First-principles data

HSE06 predicts that the yttrium–vacancy complex (Y_{Al}–V_{N}) in AlN (charge 0, spin 1/2, about Cs symmetry, nucleus: Al with 3 N at 1.86 to 1.93 Å, 2.98 Å from the atom with the most spin, mean of 2 alike) (remark: the isotropic part lacks core polarization) has a principal ²⁷Al hyperfine value (smallest in size) of 20.8 MHz, a principal ²⁷Al hyperfine value (middle in size) of 24.6 MHz and a principal ²⁷Al hyperfine value (largest in size) of 41.4 MHz.